Within r²SCAN with independent particles and G0W0's gap, at long wavelengths, rutile stannic oxide (gap: G0W0, wavelength: 589, thickness: 500) is found to have a long-wavelength refractive index (IPA) of 1.91 and a long-wavelength birefringence in the independent-particle approximation of 0.077. In the lab, it shows a refractive index of 2 (at 589 nm) and a size of the birefringence of 0.096 (cassiterite (tetragonal)).
K2S3Th (No. 12) was studied in r2SCAN, where its net spin moment equals 0.00 μB per atom.
B2Os5SiTa2 (No. 127) (gap: HSE06, wavelength: 248, period: 100, width: 30, height: 150) was studied in an index that was given by hand (remark: with an index that was given by hand), where its WGP ER (λ = 248 nm) equals 33.3 dB, its transmission of the wire grid at 248 nm equals 49 %, its n (film, λ = 248 nm) equals 2.38 and its k_film(248 nm) equals 2.94.
Within r²SCAN with the gap of HSE06, with independent particles, NaNbO2 (No. 194) is found to have a maximum principal long-wavelength index of refraction of 2.98 and an E0 (Wemple-DiDomenico model) of 4.4 eV.